DFT results

V3Ge (P63/mmc) | r2SCAN meta-GGA | DOS within ~0.2 eV of E_F: 0.822 states/eV per atom | spin polarization P close to the Fermi level: -27.09 % | largest single-site spin moment (m_max): 0.321 μ_B
ordered PbSe0.5S0.5, ultrathin sheet | GGA-PBE | calculated band gap: 1.37 eV